{"compound": "ferroelectric LiNbO3", "system": "-3% uniaxial strain along [1-100]", "method": "r²SCAN", "a-axis length [Å]": 5.031, "cell length c [Å]": 13.99, "density ρ [g/cm3]": 4.717, "mean NN distance [Å]": 1.899, "smallest first-neighbour distance of oxygen [Å]": 1.863, "longest O–X distance (X = first-shell neighbor) [Å]": 2.274, "measured": "unstrained LiNbO3 (R3c): density 4.65 g/cm³ (congruent composition); unstrained LiNbO3 (trigonal R3c): a = 5.147, c = 13.856 Å (298 K)"}